Simulation summary

Compound; Symmetry; Method; Remark; Result
ZrRh3B; Pm-3m; r2SCAN; -; enthalpy of formation -0.8 eV atom⁻¹
Mg₂NiIr₅B₂; P4/mbm, No. 127; r2SCAN; the magnetic order is undecided; magnetic moment per atom 0.0 μB/atom
AgIn₃P₂Te₂; P-4m2, No. 115; HSE06; -; "calculated smallest direct gap 0.71 eV; ρ 5.40 g/cm^3; ΔE vs. competing phases 29 meV per atom"
Dy3CrO6; R-3; r2SCAN+U; -; enthalpy of formation -3.6 eV atom⁻¹